DFT results

1. ordered Mg0.25Zn0.5Hg0.25S0.25Te0.75 (Amm2): r²SCAN ΔHf -0.6 eV atom⁻¹
2. La2Au2Cu3Pt (Cm): r²SCAN ΔHf -0.6 eV atom⁻¹
3. ordered YAgSTe0.5Se0.5 (P1): GGA-PBEsol ΔHf -1.2 eV atom⁻¹
4. MgPb2Sn2S5 (R3m): r²SCAN ΔHf -0.7 eV atom⁻¹